Calculated properties

According to LAK, V$_{6}$NiPt in Pm$\bar{3}$ (remark: doubtful: it includes the strain energy of another functional's geometry) has a formation energy of -0.29 eV/atom.